DFT results

Si, zinc substitutional neighboring a tellurium substitutional, charge +1, spin 1/2, about Cs symmetry, nucleus: Te with 3 Si at 2.58 to 2.59 Å and 1 Zn at 2.69 Å, part of the defect, 3.94 Å from the atom with the most spin by HSE06 hybrid DFT (remark: probably depends on the cell's size; the isotropic part lacks core polarization; in a test radical the isotropic part was over 25% off the all-electron value) → principal ¹²⁵Te hyperfine value (smallest in size) 40.4 MHz, principal ¹²⁵Te hyperfine value (middle in size) 56.7 MHz, principal ¹²⁵Te hyperfine value (largest in size) 59.9 MHz